Ti4InAlN2 (space group P-6m2), (11-20)-plane biaxial strain: -1.2%; DFT (PBEsol); out-of-plane strain normal to (11-20): 0.745 %
α-Cs3Sb2Cl9 (space group P321), (11-20)-plane biaxial strain: -1.5%; DFT (PBE); out-of-plane strain normal to (11-20): 1.464 %
InAlPSb (space group P3m1), (11-20)-plane biaxial strain: -2%; DFT (PBE); out-of-plane strain normal to (11-20): 1.630 %
Ba2ZrVS6 (space group P-3m1), (11-20)-plane biaxial strain: -1.5%; DFT (PBE); out-of-plane strain normal to (11-20): 0.979 %